With ωB97M-V/SMD//B3LYP-D4 with 12 explicit outer waters, we obtain for the complexation equilibrium [Pt(H2O)4]²⁺ + CH2N5⁻ ⇌ [Pt(CH3N5)(OH)(H2O)2]⁺ + H2O in water (ligand, in any protonation state: 5-aminotetrazolate) (remark: this method missed its lab check; the method's mean absolute error on like measurements is 1.8 log units) a log10 of the binding constant at 25 °C of 11.9 and a standard Gibbs energy of reaction at 25 °C of -67.8 kJ/mol. With LC-ωPBE-D3(BJ)/SMD//B3LYP-D4 with no outer waters, we obtain for the aqueous equilibrium [Ce(H2O)8]³⁺ + C6H5O7³⁻ ⇌ [Ce(C6H5O7)(H2O)6] + 2 H2O (ligand, in any protonation state: citrate) (remark: the same calculation in ωB97M-V/SMD missed its lab check; the method's mean absolute error on like measurements is 8.8 log units) a log10 of the binding constant at 25 °C of 19.8. With DLPNO-CCSD(T)/CBS//B3LYP-D4 plus ωB97M-V/SMD solvation with no outer waters, we obtain for the binding of the NO3⁻ anion to [Sn(H2O)5]²⁺ yielding [Sn(NO3)(H2O)3]⁺ + 2 H2O in water (ligand, in any protonation state: nitrate) (remark: the same calculation in ωB97M-V/SMD missed its lab check; the method's mean absolute error on like measurements is 9.5 log units) a log10 of the binding constant at 25 °C of 5.9. Calculations on the aqueous complexation reaction [In(NH2OH)(H2O)5]3+ + NH2OH = [In(NH2OH)2(H2O)4]3+ + H2O (ligand, in any protonation state: hydroxylamine) with LC-ωPBE-D3(BJ)/SMD//B3LYP-D4 with no outer waters (remark: the same calculation in ωB97M-V/SMD missed its lab check; the method's mean absolute error on like measurements is 8.8 log units) yield a log10 of the binding constant at 25 °C of 4.6. With ωB97M-V/SMD//B3LYP-D4 with 12 explicit outer waters, we obtain for the complexation equilibrium [Ga(CH3N5)(OH)(H2O)4]²⁺ + CH2N5⁻ ⇌ [Ga(CH3N5)2(OH)2(H2O)2]⁺ + H2O in water (ligand, in any protonation state: 5-aminotetrazolate) (remark: this method missed its lab check; the method's mean absolute error on like measurements is 1.8 log units; a structure keeps a stray imaginary mode) a log10 of the binding constant at 25 °C of 2.9 and a standard Gibbs energy of reaction at 25 °C of -16.7 kJ/mol. With PBE0-D3(BJ)/SMD//B3LYP-D4 with no outer waters, we obtain for the formation of [Cu(C2F3O2)(H2O)3] from [Cu(H2O)4]⁺ and C2F3O2⁻ in aqueous solution with loss of H2O (ligand, in any protonation state: trifluoroacetate) (remark: the same calculation in ωB97M-V/SMD missed its lab check; the method's mean absolute error on like measurements is 8.8 log units) a log10 of the binding constant at 25 °C of 1.3. Calculations on the formation of [ZnBr(H2O)5]⁺ from [Zn(H2O)6]²⁺ and Br⁻ in water with loss of H2O with LC-ωPBE-D3(BJ)/SMD//B3LYP-D4 with no outer waters (remark: the same calculation in ωB97M-V/SMD missed its lab check; the method's mean absolute error on like measurements is 8.8 log units) yield a log10 of the binding constant at 25 °C of 6.5. With PBE0-D3(BJ)/SMD//B3LYP-D4 with 12 explicit outer waters, we obtain for the aqueous ligand substitution [MoF4(H2O)2] + F⁻ → [MoF5(H2O)]⁻ + H2O (remark: the same calculation in ωB97M-V/SMD missed its lab check; the method's mean absolute error on like measurements is 2.2 log units) a log10 of the binding constant at 25 °C of 0.9. With PBE0-D3(BJ)/SMD//B3LYP-D4 with no outer waters, we obtain for the ligand-exchange equilibrium [In(H2O)6]³⁺ + CO3²⁻ ⇄ [In(HCO3)(OH)(H2O)4]⁺ + H2O in aqueous medium (ligand, in any protonation state: carbonate) (remark: the same calculation in ωB97M-V/SMD missed its lab check; the method's mean absolute error on like measurements is 8.8 log units) a log10 of the binding constant at 25 °C of 28.1. With PBE0-D3(BJ)/SMD//B3LYP-D4 with 12 explicit outer waters, we obtain for the reaction of [Cu(H2O)6]²⁺ with C3H4N2 in water to give [Cu(C3H4N2)(H2O)5]²⁺ and H2O (ligand, in any protonation state: pyrazole) (remark: the same calculation in ωB97M-V/SMD missed its lab check; the method's mean absolute error on like measurements is 2.2 log units) a log10 of the binding constant at 25 °C of 4.4. With r2SCAN-D4/SMD//B3LYP-D4 with 12 explicit outer waters, we obtain for the complexation equilibrium [Ru(H2PO4)(H2O)5]²⁺ + H2PO4⁻ ⇌ [Ru(H2PO4)2(H2O)4]⁺ + H2O in water (ligand, in any protonation state: phosphate) (remark: the same calculation in ωB97M-V/SMD missed its lab check; the method's mean absolute error on like measurements is 1.9 log units) a log10 of the binding constant at 25 °C of 2.0. Calculations on the aqueous equilibrium [Fe(H2O)6]³⁺ + S2O3²⁻ ⇌ [Fe(S2O3)(H2O)5]⁺ + H2O (ligand, in any protonation state: thiosulfate) with ωB97M-V/SMD//B3LYP-D4 with 12 explicit outer waters (remark: this method missed its lab check; the method's mean absolute error on like measurements is 1.8 log units) yield a log10 of the binding constant at 25 °C of 2.1 and a standard Gibbs energy of reaction at 25 °C of -12.0 kJ/mol. Calculations on the aqueous equilibrium [Ni(H2O)6]²⁺ + CH5N ⇌ [Ni(CH5N)(H2O)5]²⁺ + H2O (ligand, in any protonation state: methylamine) with PBE0-D3(BJ)/SMD//B3LYP-D4 with 12 explicit outer waters (remark: the same calculation in ωB97M-V/SMD missed its lab check; the method's mean absolute error on like measurements is 2.2 log units) yield a log10 of the binding constant at 25 °C of 5.8. Calculations on ligand substitution in aqueous medium according to [Co(HO2)(H2O)5]⁺ + HO2⁻ → [Co(HO2)2(H2O)3] + 2 H2O (ligand, in any protonation state: peroxide) with LC-ωPBE-D3(BJ)/SMD//B3LYP-D4 with no outer waters (remark: the same calculation in ωB97M-V/SMD missed its lab check; the method's mean absolute error on like measurements is 8.8 log units) yield a log10 of the binding constant at 25 °C of 11.5. Calculations on the reaction [CeCl(H2O)7]³⁺ + Cl⁻ ⇌ [CeCl2(H2O)6]²⁺ + H2O in aqueous solution with PBE0-D3(BJ)/SMD//B3LYP-D4 with no outer waters (remark: the same calculation in ωB97M-V/SMD missed its lab check; the method's mean absolute error on like measurements is 8.8 log units) yield a log10 of the binding constant at 25 °C of 11.5. Calculations on the reaction [Ru(H2O)6]³⁺ + C6H8N3O2⁻ ⇌ [Ru(C6H8N3O2)(H2O)3]²⁺ + 3 H2O in aqueous solution (ligand, in any protonation state: L-histidinate) with ωB97M-V/SMD//B3LYP-D4 with 12 explicit outer waters (remark: this method missed its lab check; the method's mean absolute error on like measurements is 1.8 log units) yield a log10 of the binding constant at 25 °C of 25.9 and a standard Gibbs energy of reaction at 25 °C of -148.0 kJ/mol. Calculations on the aqueous equilibrium [In(H2O)6]³⁺ + I⁻ ⇌ [InI(H2O)5]²⁺ + H2O with ωB97M-V/SMD//B3LYP-D4 with no outer waters (remark: this method missed its lab check; the method's mean absolute error on like measurements is 8.1 log units) yield a log10 of the binding constant at 25 °C of 8.4 and a standard Gibbs energy of reaction at 25 °C of -47.8 kJ/mol. Calculations on the aqueous equilibrium [In(H2O)6]³⁺ + C2H6O7P2²⁻ ⇌ [In(C2H6O7P2)(H2O)4]⁺ + 2 H2O (ligand, in any protonation state: 1-hydroxyethane-1,1-diphosphonate) with PBE0-D3(BJ)/SMD//B3LYP-D4 with 12 explicit outer waters (remark: the same calculation in ωB97M-V/SMD missed its lab check; the method's mean absolute error on like measurements is 2.2 log units) yield a log10 of the binding constant at 25 °C of 11.8. Calculations on the reaction [Ru(H2O)6]³⁺ + C9H6NO⁻ ⇌ [Ru(C9H6NO)(H2O)4]²⁺ + 2 H2O in aqueous solution (ligand, in any protonation state: 8-hydroxyquinolinate) with r2SCAN-D4/SMD//B3LYP-D4 with 12 explicit outer waters (remark: the same calculation in ωB97M-V/SMD missed its lab check; the method's mean absolute error on like measurements is 1.9 log units) yield a log10 of the binding constant at 25 °C of 21.3. With LC-ωPBE-D3(BJ)/SMD//B3LYP-D4 with no outer waters, we obtain for the complexation reaction [Ag(H2O)5]⁺ + SO4²⁻ → [Ag(SO4)(H2O)3]⁻ + 2 H2O in water (ligand, in any protonation state: sulfate) (remark: the same calculation in ωB97M-V/SMD missed its lab check; the method's mean absolute error on like measurements is 8.8 log units; a structure keeps a stray imaginary mode) a log10 of the binding constant at 25 °C of 6.8. With ωB97M-V/C-PCM//B3LYP-D4 with no outer waters, we obtain for the aqueous equilibrium [MnF4(H2O)2]⁻ + F⁻ ⇌ [MnF5]²⁻ + 2 H2O (remark: the same calculation in ωB97M-V/SMD missed its lab check) a log10 of the binding constant at 25 °C of 7.9. With PBE0-D3(BJ)/SMD//B3LYP-D4 with no outer waters, we obtain for the aqueous binding of C2O4²⁻ to [Sr(H2O)9]²⁺ yielding [Sr(C2O4)(H2O)6] + 3 H2O (ligand, in any protonation state: oxalate) (remark: the same calculation in ωB97M-V/SMD missed its lab check; the method's mean absolute error on like measurements is 8.8 log units) a log10 of the binding constant at 25 °C of 7.9. Calculations on the formation of [CoBr(H2O)5]⁺ from [Co(H2O)6]²⁺ and Br⁻ in water with loss of H2O with PBE0-D3(BJ)/SMD//B3LYP-D4 with no outer waters (remark: the same calculation in ωB97M-V/SMD missed its lab check; the method's mean absolute error on like measurements is 8.8 log units) yield a log10 of the binding constant at 25 °C of 5.8. With r2SCAN-D4/SMD//B3LYP-D4 with 12 explicit outer waters, we obtain for ligand substitution in water (C2H6O7P2²⁻ + [La(H2O)9]³⁺ ⇌ [La(C2H6O7P2)(H2O)6]⁺ + 3 H2O) (ligand, in any protonation state: 1-hydroxyethane-1,1-diphosphonate) (remark: the same calculation in ωB97M-V/SMD missed its lab check; the method's mean absolute error on like measurements is 1.9 log units) a log10 of the binding constant at 25 °C of 8.9. Calculations on the aqueous binding of C2O4²⁻ to [Zn(H2O)6]²⁺ yielding [Zn(C2O4)(H2O)4] + 2 H2O (ligand, in any protonation state: oxalate) with PBE0-D3(BJ)/SMD//B3LYP-D4 with no outer waters (remark: the same calculation in ωB97M-V/SMD missed its lab check; the method's mean absolute error on like measurements is 8.8 log units) yield a log10 of the binding constant at 25 °C of 13.0. Calculations on the aqueous equilibrium [Ga(H2O)6]³⁺ + C6H4O2²⁻ ⇌ [Ga(C6H4O2)(H2O)4]⁺ + 2 H2O (ligand, in any protonation state: catecholate) with PBE0-D3(BJ)/SMD//B3LYP-D4 with no outer waters (remark: the same calculation in ωB97M-V/SMD missed its lab check; the method's mean absolute error on like measurements is 8.8 log units) yield a log10 of the binding constant at 25 °C of 43.1. With ωB97M-V/C-PCM//B3LYP-D4 with no outer waters, we obtain for [SnCl2(H2O)2](aq) + Cl⁻(aq) ⇌ [SnCl3]⁻(aq) + 2 H2O (remark: the same calculation in ωB97M-V/SMD missed its lab check) a log10 of the binding constant at 25 °C of 6.6. Calculations on the aqueous equilibrium [Ag(H2O)4]⁺ + Cl⁻ ⇌ [AgCl(H2O)3] + H2O with PBE0-D3(BJ)/SMD//B3LYP-D4 with 12 explicit outer waters (remark: the same calculation in ωB97M-V/SMD missed its lab check; the method's mean absolute error on like measurements is 2.2 log units) yield a log10 of the binding constant at 25 °C of 2.8. With PBE0-D3(BJ)/SMD//B3LYP-D4 with 12 explicit outer waters, we obtain for the substitution of C2H2N3⁻ for H2O in aqueous [Ru(H2O)6]³⁺ to form [Ru(C2H3N3)(OH)(H2O)4]²⁺ (ligand, in any protonation state: 1,2,4-triazole) (remark: the same calculation in ωB97M-V/SMD missed its lab check; the method's mean absolute error on like measurements is 2.2 log units) a log10 of the binding constant at 25 °C of 18.4. With r2SCAN-D4/SMD//B3LYP-D4 with 12 explicit outer waters, we obtain for the reaction of [Zn(H2O)6]²⁺ with NH3 in water to give [Zn(NH3)(H2O)5]²⁺ and H2O (remark: the same calculation in ωB97M-V/SMD missed its lab check; the method's mean absolute error on like measurements is 1.9 log units) a log10 of the binding constant at 25 °C of 4.9. With ωB97M-V/C-PCM//B3LYP-D4 with no outer waters, we obtain for the aqueous equilibrium [Ni(H2O)6]²⁺ + Br⁻ ⇌ [NiBr(H2O)5]⁺ + H2O (remark: the same calculation in ωB97M-V/SMD missed its lab check) a log10 of the binding constant at 25 °C of 6.1. With DLPNO-CCSD(T)/CBS//B3LYP-D4 plus ωB97M-V/SMD solvation with no outer waters, we obtain for the binding of the C2H2N3⁻ anion to [Hg(H2O)6]²⁺ yielding [Hg(C2H3N3)(OH)(H2O)]⁺ + 4 H2O in water (ligand, in any protonation state: 1,2,4-triazole) (remark: the same calculation in ωB97M-V/SMD missed its lab check; the method's mean absolute error on like measurements is 9.5 log units) a log10 of the binding constant at 25 °C of 27.7.